First-principles data

ordered InP0.5As0.5 (P-4m2, tetragonal) | GGA-PBE | average volume per atom: 28.0 Å3/atom
AlB3N4 (Pmm2, orthorhombic), at 4 GPa | HSE06@PBE | calculated band gap: 3.46 eV